Calculated properties

| Crystal | Space group | Method | Remark | Enthalpy of formation [eV atom⁻¹] |
|---|---|---|---|---|
| Cd₄MgSe₃Te₂ | P1, #1 | AM05 | doubtful: it includes the strain energy of another functional's geometry | -0.6 |
| Ir₃Na₃SSe₅ | Cm, #8 | r2SCAN+SOC | - | -0.7 |